Simulation summary

1. NbVMo in Imma: r²SCAN interband imaginary permittivity ε″ at 0.5 eV 32, interband imaginary permittivity ε″ at 0.75 eV 33, interband imaginary permittivity ε″ at 1 eV 44, interband imaginary permittivity ε″ at 1.25 eV 45, interband imaginary permittivity ε″ at 1.5 eV 44, interband imaginary permittivity ε″ at 2 eV 40